Computed values

Formula	Case	Theory	Remark	Initial-state O 1s core-level binding energy shift relative to the O average in the defect-free film [eV]	Initial-state contribution to the O 1s binding energy shift, referenced to the same atom with no defect present [eV]
amorphous InGaZnO4 (cooled at 3 K/ps)	O atom (bonded to 1 In and 3 Zn; 2.95 Å from the defect) at an O vacancy holding two H (charge +2; as one H on metal and a hydroxyl; the missing O was bonded to 1 In, 1 Ga and 1 Zn; nearest metals In at 2.0 Å, Ga at 2.0 Å, Zn at 2.5 Å, Zn at 2.9 Å and Ga at 2.9 Å)	r2SCAN	not checked against measurements; a learned potential made the glass; without the cell's charged background, about 0.2 eV higher per unit of positive charge; with the core hole its sign may differ	0.62	0.39